Simulation summary

Compound, Space group, System, Method, Remark, Result
Y2GaSi2, No. 127, "neutral H interstitial, pure-element reservoirs, 30-atom supercell", SevenNet-l3i5 (machine-learned potential), -, E_form -0.2 eV
MnFeCoPd8, No. 8, -, MVS, -, net spin moment 1.1 μ_B/atom
LaVO4, I41/a, "neutral La vacancy, 48-atom cell, from the pure elements", r2SCAN, -, E_form 15.8 eV
RuCoCu, -, "(10-10) slab, around 9 Å in thickness", HISS, -, net spin moment 1.2 μ_B/atom
Ta2WCu, -, "(110) slab, around 9 Å in thickness", HISS, -, "near-Fermi-level density of states (DOS, window half-width ≈ 0.2 eV) 0.567 states/eV per atom"
Y3Pt2Ni, No. 123, -, optPBE-vdW, -, formation energy per atom -1.0 eV per atom
InGaAs2, Amm2, "Se substituting for As (next to 1 As and 5 In), 1 in 24", PBEsol, -, substitution energy E_sub -0.5 eV
SrNi4O8, No. 166, -, r2SCAN, -, "near-Fermi-level density of states (DOS, window half-width ≈ 0.4 eV) 0.497 states/eV per atom; spin polarization near EF 39.68 %; maximum local spin moment 1.462 μB"
Au5AgGa, No. 123, "neutral Au vacancy defect (12-fold site), 28-atom simulation cell", r²SCAN+SOC, -, "near-Fermi-level density of states (DOS, window half-width ≈ 0.4 eV) 0.309 states/eV per atom"
SnGe4Si, No. 6, "Pb on the Sn site (next to 3 Ge and 1 Si), 1 out of 4", r2SCAN, -, a-axis length 7.117 Å; unit-cell parameter b 4.093 Å; cell parameter along the c axis 10.05 Å; average distance from the dopant site to its 4 nearest neighbors 2.643 Å; change in average atomic volume 0.790 %
NbWSe2Te2, Cm, "Bi substituting for Se (site 1 of 4), 25% Bi", HSE06, "doubtful: the average over energy may be far from the value at the Fermi level itself, and can even change the other way", "near-Fermi-level density of states (DOS, window half-width ≈ 0.4 eV) 0.437 states/eV per atom"
ScRuNiSi2, No. 119, "neutral Ni vacancy defect, pure-element reservoirs, 25-atom supercell", PET-OMat-S (machine-learned potential), -, E_form 2.3 eV
Hf7TiCo4Au4, No. 8, -, SevenNet-0 (machine-learned potential), -, ω_max(Γ) of the simulation cell 199.2 1/cm
Y5Sn3, I4/mcm, "(101) surface, 10.8 Å film", optPBE-vdW, -, "near-Fermi-level density of states (DOS, window half-width ≈ 0.2 eV) 1.106 states/eV per atom"
Zr3Ru4Ga, No. 123, "neutral Ga on the Zr site (8-fold site), pure-element reservoirs, 32-atom supercell", PBEsol, -, E_form 0.5 eV
ZrTaSe4, No. 164, "Br on the Se site (next to 3 Ta), 1 out of 16", optB88-vdW, -, "near-Fermi-level density of states (DOS, window half-width ≈ 0.4 eV) 0.355 states/eV per atom"